amorphous MoO₃ with 4.1 OH/nm² (model of the native oxide on Mo), reaction SiMe2(NMe2)2 → SiMe2(NMe2)* + NMe2* (SiMe2(NMe2)2 = bis(dimethylamino)dimethylsilane), slab cell with a surface area of 1.46 nm²
functional: r²SCAN+rVV10
remark: one patch of a glass that a learned potential made
length of the new Si-O bond in the product: 1.70 Å
length of the new N-Mo bond in the product: 1.96 Å